## α-cristobalite SiO2(101) with a surface NH2 density of 4.9 nm⁻², band of the symmetric N-H stretch of weakly hydrogen-bonded NH2 bonded to Si (the higher in wavenumber of 2 such; 2 modes per cell) at the reacting site before the step N-H* + Hf(NEtMe)4 → N-Hf(NEtMe)3* + HNEtMe, 1.6 nm² cell
rev-vdW-DF2 results
remark: not checked against measurements; one of several forms of this termination
infrared intensity (per cell, field normal to the surface): 0.4 km/mol